First-principles data

* PbCoBr4 (Cmcm, #63): r2SCAN+U+rVV10 heat of formation -0.79 eV per atom